Simulation summary

Within r2SCAN+rVV10, the reaction [CHO2]* + HfCl4 → Cl* + [CHO2]HfCl3 at a full inhibitor layer of HCOOH (bound by HCOOH + OH* → CHO2* + H2O; 4.1 per nm²) on OH-terminated amorphous SiO$_2$ (4.1 OH nm⁻²) (1.45 nm² cell) (remark: not checked against measurements; from a constrained structure, not a true saddle; one patch of a glass that a learned potential made; the slab has a lower form) is found to have an E$_{TS}$ − E(separated reactants) of 0.01 eV and an activation barrier from the adsorbed state of 1.31 eV.